1. Ga3PAs2 in Imm2, (100) surface, 4.0 Å film: PBE0@PBE calculated electronic band gap 3.15 eV
2. Ga2NAs in P3m1, (11-20) surface, 3.6 Å film: r²SCAN calculated electronic band gap 2.37 eV
3. WSeTe in #164, two-dimensional (2D) nanosheet, 3-layer: PBE+D3(BJ) calculated electronic band gap 0.65 eV
4. CuNi$_2$Ir in #47, (110) slab, 6.4 Å slab: GGA-PBE calculated electronic band gap 0.00 eV